Simulation summary

1. InGa2P3 (110) in Cmc2_1, orthorhombic, t_film = 7.8 Å: GGA-PBE valence band maximum below the vacuum level 5.4 eV
2. In2AlNAs2 (100) in Imm2, orthorhombic, t_film = 3.8 Å: GGA-PBE valence band maximum below the vacuum level 4.9 eV
3. VSnS4 in C2/m, monoclinic, 2D sheet, 2-layer: r²SCAN+rVV10 valence band maximum below the vacuum level 6.4 eV
4. Ta2O5 (010) in Cmmm, orthorhombic, t_film = 6.6 Å: optB88-vdW valence band maximum below the vacuum level 5.7 eV
5. Mg2ZnO3 in Immm, (001) surface, 18.1 Å film: GGA-PBEsol valence band maximum below the vacuum level 4.4 eV
6. hexagonal CdTe (10-10), t_film = 12.1 Å: LDA valence band maximum below the vacuum level 5.5 eV; vs lab value: CdTe (F-43m): ionisation energy 5.78 eV
7. ordered Sc0.5In0.5N (010) in Pmmn, orthorhombic, t_film = 6.9 Å: GGA-PBEsol valence band maximum below the vacuum level 4.2 eV
8. ordered InSe0.5S0.5 in P3m1, trigonal, 2D sheet, 2-layer: PBEsol+D3(BJ) (remark: doubtful) valence band maximum below the vacuum level 6.0 eV
9. 2H-AlP (10-10), t_film = 10.0 Å: GGA-PBEsol valence band maximum below the vacuum level 5.7 eV
10. GaSb, (110) film, about 11 Å thick: SCAN valence band maximum below the vacuum level 4.6 eV
11. rhombohedral Bi2Se3 in R-3m, rhombohedral, 2D sheet, 2-layer: PBE+D3(BJ) valence band maximum below the vacuum level 5.6 eV
12. TiO2 (010) in Pnma, orthorhombic, t_film = 3.8 Å: GGA-PBEsol valence band maximum below the vacuum level 7.8 eV; vs lab value: TiO2 (phase not stated): ionisation energy 7.3 eV
13. ZnBi (010) in Pbca, orthorhombic, t_film = 8.1 Å: GGA-PBE valence band maximum below the vacuum level 4.3 eV
14. NaLuS2 (11-20) in R-3m, rhombohedral, t_film = 3.9 Å: r²SCAN valence band maximum below the vacuum level 6.0 eV
15. Sn2PbGe3Se6, 2D sheet: rSCAN (remark: doubtful) valence band maximum below the vacuum level 4.8 eV
16. cubic PbF2 (111), t_film = 10.2 Å: LDA valence band maximum below the vacuum level 6.9 eV